Li8TiO6 (P63cm) by rigid-ion Morse (force field) => volume per atom 9.8 Å3/atom
HfWO5 (Pm) by PET-OMat-S (machine-learned potential) => volume per atom 14.3 Å3/atom